Simulation summary

Calculations on the third transition state in the aqueous cleavage of the Si-O bond of Si(OSiH3)3-OSiH3 (a cluster model of SiO2) by acid hydrolysis with H3O⁺ (3 further explicit waters, etchant at 1 mol/L, associative path; at this point: Si-O breaks) with B3LYP-D4/C-PCM yield a Si-O distance (bond to the leaving group) of 2.256 Å and a magnitude of the imaginary frequency of 97 cm-1.

With B3LYP-D4/C-PCM, we obtain for the second transition state in the aqueous cleavage of the Si-O bond of Si(OH)3-OCH3 (a cluster model of deposited SiO2) by HF2⁻ (3 further explicit waters, etchant at 1 mol/L, associative path; at this point: H transfer) a Si-O distance (bond to the leaving group) of 1.799 Å and a magnitude of the imaginary frequency of 456 cm-1.

With B3LYP-D4/C-PCM, we obtain for the third transition state in the aqueous cleavage of the Si-O bond of Si(OSi(OH)3)2F-OSi(OH)3 (a cluster model of SiO2) by HF2⁻ (3 further explicit waters, etchant at 1 mol/L, associative path; at this point: Si-O breaks) a Si-O distance (bond to the leaving group) of 2.232 Å and a magnitude of the imaginary frequency of 119 cm-1.

With B3LYP-D4/C-PCM, we obtain for the second transition state in the aqueous cleavage of the Si-O bond of SiH3-OSiH3 (a cluster model of hydrogen silsesquioxane) by HF (3 further explicit waters, etchant at 1 mol/L, associative path; at this point: 2 H transfers) a Si-O distance (bond to the leaving group) of 1.840 Å and a magnitude of the imaginary frequency of 509 cm-1.